DFT-r2SCAN gives Ru6Ta2B (#225) an E_f of -0.37 eV atom⁻¹.

DFT-r2SCAN gives NdCuO2 (R-3m) (remark: 4f moments left out) a net spin moment of 0.00 Bohr magnetons per atom.

PBEsol+U+V predicts that Fe(SO4)F (C2/c) has a fraction of d character at the top of the valence band in PBEsol+U+V of 2 %, an average U value from linear response theory of 6.82 eV and a mean extended Hubbard parameter V for metal–ligand pairs (linear response) of 1.59 eV.

DFT-HSE06 gives CsAuBr2 (I4/mcm) a calculated minimum direct energy gap of 4.61 eV.